First-principles data

| Compound | Space group | System | Method | Result |
|---|---|---|---|---|
| SbNbS$_{4}$ | #187 | +2% biaxial strain in the (0001) plane | PBE+D3(BJ) | cell length a 3.487 angstrom; unit-cell parameter c 11.80 angstrom; calculated density 4.581 g/cm^3; avg. NN distance r$_{NN}$ 2.579 angstrom; min. Nb–1NN distance 2.512 angstrom; maximum distance from Nb to its first-shell neighbors 2.512 angstrom |
| Cr2MnB2 | Pnnm | - | DFT (PBE) | cell length a 6.874 angstrom; b-axis length 8.932 angstrom; unit-cell parameter c 2.872 angstrom |